Calculated properties

formula	case	theory	remark	result
amorphous Si₃N₄ with 4.3×10¹⁴ cm⁻² NH₂ and 4.3×10¹⁴ cm⁻² NH	reaction [C2H2N3]* + HfCl4 → Cl* + [C2H2N3]HfCl3 at a full inhibitor layer of 1,2,4-triazole (bound by triazole + NH2* → C2H2N3* + NH3; 3.4 per nm²), supercell area of 1.16 nm²	r²SCAN+rVV10	one patch of a glass that a learned potential made; the slab has a lower form	Bader charge of the reacting Si atom at the transition state 3.04 e; Bader charge of the reacting N atom at the transition state -0.95 e; Bader charge of the reacting Hf atom at the transition state 2.47 e; Bader charge of the reacting Cl atom at the transition state -0.71 e
α-cristobalite SiO₂ cut along the (101) plane and hydroxylated to 4.9 Q³ Si–OH groups per nm²	etch step (*O)3SiH + HCl(g) → (*O)2SiHCl + *OH (HCl breaking the Si-O back bond), in-plane cell area of 1.63 nm²	r²SCAN+rVV10	charges from the smooth valence density	Bader charge of the reacting Si atom at the transition state 3.02 e; Bader charge of the reacting O atom at the transition state -1.52 e; Bader charge of the reacting Cl atom at the transition state -0.75 e; Bader charge of the reacting H atom at the transition state 0.68 e